First-principles data

activated complex of the gas-phase reaction in which Si2H6 silylates IrH(CO)4 to yield Ir(SiH3)(CO)4 and SiH4, singlet path | ωB97X-D3(BJ) | forming Si–H bond length: 2.09 Å | Mayer's bond order for the nascent silicon-hydrogen bond: 0.16
adsorbate-free Si(100) with buckled Si-Si dimers in a p(2×2) arrangement, surface Si atom (bonded to 4 Si, and to Si of the adsorbate; 1.7 Å below the adsorbate-free surface's top heavy atom) beside reacted SiCl2 (split into ClSi (on Si) and Cl (on Si)), coverage 0.85 per nm² | HSE06 ΔSCF on r2SCAN+rVV10 geometries (remark: its lab check passed, but had no case like this; other products may be lower) | Si 2p3/2 binding energy (referenced to the vacuum level of the adsorbate-free surface, calibrated to one measured line): 104.42 eV | Si 2p3/2 binding energy shift relative to the substrate peak: 0.13 eV
polar dissociation of an isolated C2F5CH=CH2 molecule to CF3CFCHCH2⁺ and F⁻ by electron impact, parent molecule: 3,3,4,4,4-pentafluoro-1-butene | ωB97M-V//ωB97X-D3(BJ) (remark: not checked against measurements) | thermochemical reaction threshold ΔE(0 K): 9.52 eV
zinc-blende InAs in F-43m, interstitial Mo | DD-RSH-CAM (remark: a lower state may be missing; spin-orbit coupling matters here, and is left out; less sure for a partly filled d or f shell; a charge may not be stable; this method missed its lab check) | triple donor level (2+/3+) above E_v: 0.01 eV | triple donor level (2+/3+) below E_c: 0.52 eV | double donor level (1+/2+) above E_v: 0.20 eV | double donor level (1+/2+) below E_c: 0.33 eV
interstitial C at the Σ7 (321)[-111] symmetric tilt grain boundary in CsCl-type RuAl, one solute atom per 1.00 nm² | DFT (PBEsol) (remark: not checked against measurements) | change in ideal work of separation per segregant atom, Rice-Wang thermodynamic model, segregant at its most favourable site on either fracture surface (negative if embrittling): -0.36 eV
m-HfO2, F_i, net spin 1 μB at charge 0 and 0 μB at charge -1, in a metastable form at charge -1 | r2SCAN meta-GGA (remark: such values missed their lab check) | effective phonon energy ħΩ in charge state 0, along the 0/-1 configuration coordinate: 25 meV | E_rel (q = -1, from the q = 0 geometry): 1.70 eV | Huang–Rhys S of the final charge state -1 after a vertical transition at the geometry of charge state 0: 53 | effective phonon energy ħΩ in charge state -1, along the 0/-1 configuration coordinate: 28 meV | 0 K emission peak width (FWHM) for capture of a CBM electron by the 0 charge state: 0.61 eV
wurtzite-type GaN with zinc substituted on 4.17% and silicon on 4.17% of the cation sites, stress-free, one quasi-random Ga44Zn2Si2N48 cell, lowest unconstrained path found for polarization reversal in 48 formula units | r2SCAN+rVV10 | volume per cation at the transition state: 23.01 Å3 | c/a (TS): 1.647 | calculated band gap E_g (at the transition state): 2.06 eV
sapphire (Al2O3), (V_O + C_Al) complex, charge +1, atom: C with 2 O at 1.34 to 1.35 Å, part of the defect | HSE06 ΔSCF on r2SCAN geometries (remark: such values missed their lab check) | C 1s core-level binding energy shift relative to substitutional C on the Al site in charge state +1: -3.33 eV
zincblende GaP in F-43m, No. 216, (V_P + V_Ga) complex, charge -1, spin 1/2, about Cs symmetry, nucleus: P with 4 Ga at 2.33 to 2.38 Å, 2.33 Å from the atom with the most spin, mean of 2 alike | DD-PBE0 on HSE06 geometries (remark: this charge is never the stable one) | Voronoi atomic spin population ρ: 0.031 electrons
CuAu-I ordered InGaAs2 in P-4m2, No. 115, (H_i + V_In) complex, an ordered alloy, in its lowest form at each charge | DD-r2SCAN (remark: not checked against measurements) | algebraically smallest eigenvalue of P_ij, the elastic dipole tensor, in the -1 charge state with E_F at the valence-band edge (positive if the crystal expands): -13.2 eV | intermediate principal component of the defect elastic dipole in charge state -1, Fermi energy at the valence-band maximum, positive for a defect that expands the host: -7.1 eV | largest eigenvalue of the defect force-dipole tensor at charge -1, with the Fermi level at the valence band edge (positive when the defect expands the lattice): -1.9 eV
tetragonal ZrO2 (P42/nmc) whose cation sites are 3.12% Al and 3.12% Ga and whose O sites are 1.56% vacant for charge compensation, stress-free, one quasi-random Zr30AlGaO63 cell | r2SCAN+rVV10 (remark: this method missed its lab check) | ΔE vs. Pca2_1: -6.2 meV per formula unit
diamond-cubic Ge, H_i, charge +1, no free-carrier scattering, 1e20 defects/cm³ | PBEsol (partly with r2SCAN force constants) + T-matrix and Boltzmann transport (remark: the same calculation in r2SCAN missed its lab check on dopants that give free carriers; the host's gap nearly or wholly closes in this functional; rough, as an atom is too loosely held to be harmonic) | average inverse phonon lifetime due to defects at 0.5 THz: 0.0047 ns⁻¹ | average inverse phonon lifetime due to defects at 1 THz: 0.095 ns⁻¹ | average inverse phonon lifetime due to defects at 1.5 THz: 19 ns⁻¹ | average inverse phonon lifetime due to defects at 2 THz: 37 ns⁻¹ | average inverse phonon lifetime due to defects at 3 THz: 16 ns⁻¹ | average inverse phonon lifetime due to defects at 4 THz: 2.6 ns⁻¹
bare Ge(100), with buckled dimers (p(2×2)) versus amorphous SiO2 with 4.1 OH per nm², initial uptake of GeCl4 with no inhibitor, precursor at 10 Pa | transition-state theory on HSE06-D3(BJ)//r2SCAN+rVV10 (no better than guessing on published processes) (remark: r2SCAN+rVV10 missed its lab check on sticking probabilities; first steps on ideal surfaces, not a film's selectivity; one patch of a glass that a learned potential made; the reference surface relaxed to a lower form; the slab has a lower form; this approach missed its lab check on selectivity; uptake on SiO2 may be too high) | base-10 logarithm of the relative uptake rate on bare germanium versus SiO2 at 400 °C: 6.2 | base-10 logarithm of the relative uptake rate on bare germanium versus SiO2 at 500 °C: 5.5 | base-10 logarithm of the relative uptake rate on bare germanium versus SiO2 at 600 °C: 4.9
InGaZnO4 in P2/m, No. 10, (V_O + N_O) complex, Ga and Zn ordered in rows, charge +1, Cs symmetry, local vibrational mode: the only one | r2SCAN meta-GGA (remark: its lab check passed, but had no case like this) | harmonic wavenumber ν̃: 806 1/cm | ν̃_harm (¹⁴N → ¹⁵N at the defect's N): 783 1/cm
dissociative electron capture by gaseous SiH3Cl to give SiH3⁻ and atomic chlorine | B2GP-PLYP-D3(BJ)//ωB97X-D3(BJ) (remark: not checked against measurements) | thermochemical reaction threshold ΔE(0 K): 3.33 eV
amorphous InGaZnO_x (In/Ga/Zn molar ratio 3/1/1), O atom (bonded to 2 In and 1 Ga; 2.72 Å from the defect) at an O vacancy holding one H (charge -1; as H on metal; the missing O was bonded to 3 In and 1 Ga; nearest metals Ga at 1.4 Å, In at 2.0 Å, In at 2.5 Å, In at 3.6 Å and Ga at 3.9 Å) | HSE06 on r2SCAN geometries (remark: such values missed their lab check; a learned potential made the glass; metals trap two of the electrons, and in HSE06 such forms are almost never as stable as charge +1) | ¹⁷O quadrupolar coupling constant C_Q: 3.84 MHz
a-Ta2O5 (4.7 OH/nm²), reaction O-H* + MoCl5 → O-MoCl4* + HCl at a full inhibitor layer of ethanol (bound by EtOH + OH* → C2H5O* + H2O; 4.7 per nm²), less one molecule per cell,, 1.27 nm² cell | rev-vdW-DF2//r2SCAN+rVV10 (remark: not checked against measurements; a surface atom is drawn up, over an unknown barrier; one patch of a glass that a learned potential made; the slab has a lower form) | reaction energy with the products still adsorbed, referenced to the separated reactants: -1.17 eV | overall reaction energy, separated reactants to separated products: -0.99 eV
the gas-phase dissociative electron attachment e⁻ + EtCOMe → CH3CHC(O)CH3 + H⁻, parent molecule: 2-butanone | CCSD(T)//ωB97X-D3(BJ) (remark: not checked against measurements) | thermochemical reaction threshold ΔE(0 K): 3.16 eV
Cu in Fm-3m, Si on Cu's site at the 1/2⟨110⟩ 60° dislocation, Burgers vector 1/2⟨110⟩, line along ⟨110⟩, glide plane (111), one defect per 7.6 Å of line | r2SCAN on PBEsol geometries (remark: this method missed its lab check) | binding energy to the dislocation (positive = attractive): 0.14 eV
β-Si3N4(0001) with 6.0 NH2 and 6.0 NH per nm², surface N atom (bonded to 2 H and Si, and to Ru of the adsorbate; donating an H bond to N; 0.1 Å above the adsorbate-free surface's top heavy atom) beside the adsorbed product of the step Ru(dmbd)(CO)3 → Ru(dmbd)(CO)2* + CO (dmbd = 2,3-dimethylbutadiene), coverage 0.67 per nm² | r2SCAN ΔSCF on r2SCAN+rVV10 geometries (remark: its lab check passed, but had no case like this; the product may have lower forms) | N 1s binding energy (referenced to the vacuum level of the adsorbate-free surface, calibrated to one measured line): 402.55 eV | N 1s binding energy shift relative to the substrate peak: 2.13 eV | initial-state term of ΔE_B(N 1s) relative to the substrate line: 1.70 eV | final-state relaxation term in BE(N 1s) − BE(substrate N 1s): 0.43 eV
Cl–H bond scission of HCl* to Cl* + H* over the Al termination of θ-CuAl2(001) | optB88-vdW//rev-vdW-DF2 (remark: not checked against measurements) | surface reaction energy ΔE, each adsorbate in its own cell: -1.62 eV
amorphous In-Ga-Zn oxide (In:Ga:Zn = 3:1:2), O atom (bonded to 2 In and 1 Zn; to 1 In, 1 Ga and 1 Zn without the defect; 2.95 Å from the defect) at an O vacancy holding two H (charge +2; as one H on metal and a hydroxyl; the missing O was bonded to 4 In; nearest metals In at 2.0 Å, In at 2.2 Å, In at 2.3 Å, In at 2.5 Å and Ga at 3.5 Å) | r2SCAN meta-GGA (remark: such values missed their lab check; a learned potential made the glass; includes a lasting rearrangement of the glass) | ¹⁷O quadrupolar coupling constant C_Q: 3.00 MHz | quadrupole asymmetry parameter η: 0.81
single N-for-O substitution in an amorphous oxide with cation composition In:Ga:Zn = 5:1:6, at an O site originally bonded to Zn at 1.97 Å, In at 2.05 Å, In at 2.12 Å, Zn at 2.33 Å | HSE06 (relaxed in HSE06) (remark: a learned potential made the glass; not checked against measurements, and a related check on crystals missed; one site in one model) | effective correlation energy U_eff: -0.10 eV
gaseous MoO2Cl2(NMe3), name: dichlorodioxo(trimethylamine)molybdenum | ωB97M-V//ωB97X-D3(BJ) (remark: not checked against measurements) | vertical IP: 10.57 eV | IP_ad (cation is a complex of weakly interacting fragments): 8.24 eV | E(neutral) − E(anion) with both at the neutral equilibrium geometry: 1.86 eV | electron affinity (adiabatic): 2.41 eV | vertical detachment energy (VDE) of the anion: 2.79 eV